| crystal | symmetry | case | functional | result |
|---|---|---|---|---|
| tetragonal Au4Sn | I4/m, #87 | - | r2SCAN meta-GGA | density of states within about 0.4 eV of the Fermi energy 0.303 states/eV per atom; maximum zone-centre phonon frequency ω_max of the modelled cell 111.3 cm⁻¹ |
| monoclinic GaAl2NAs2 | Cm, #8 | - | BEEF-vdW | density of states within about 0.4 eV of the Fermi energy 0.098 states/eV per atom |
| rhombohedral WS2 | R-3m, #166 | - | GFN1-xTB (tight binding) | density of states within about 0.4 eV of the Fermi energy 0.386 states/eV per atom; maximum zone-centre phonon frequency ω_max of the modelled cell 398.4 cm⁻¹ |
| rhombohedral MnIrBr6 | R-3, #148 | - | r²SCAN+rVV10 | density of states within about 0.4 eV of the Fermi energy 0.647 states/eV per atom; maximum atom-resolved spin moment 4.439 Bohr magnetons |
| trigonal SnGe3Te4 | P3m1, #156 | - | vdW-DF3-opt2 | density of states within about 0.4 eV of the Fermi energy 0.146 states/eV per atom; mixing enthalpy with respect to P3m1 GeTe and P3m1 SnTe 6.337 meV per atom |
| Y2Rh2PbSi | Imma | - | SCAN+rVV10 | density of states within about 0.4 eV of the Fermi energy 0.620 states/eV per atom |
| Ca2MgAg | Cmmm | - | r2SCAN meta-GGA | density of states within about 0.4 eV of the Fermi energy 0.727 states/eV per atom; maximum zone-centre phonon frequency ω_max of the modelled cell 197.2 cm⁻¹ |
| rhombohedral Cd3HgSb4As4 | R3m, #160 | (0001) in-plane biaxial strain of +3% | r2SCAN meta-GGA | density of states within about 0.4 eV of the Fermi energy 0.373 states/eV per atom; mean in-plane normal stress in the tension-positive convention 2.170 GPa |